Computed values

C6H12O in Pc, #7, substitutional vanadium impurity at the carbon site by the study of a defect (r²SCAN+rVV10, against HSE06's band edges) -> defect's formation energy in mid-gap, under the growth that favours it 5.10 eV
thorium titanate in C2/c, #15 by HSE06 hybrid DFT -> theoretical least direct gap 5.06 eV, theoretical band gap with spin-orbit coupling 4.87 eV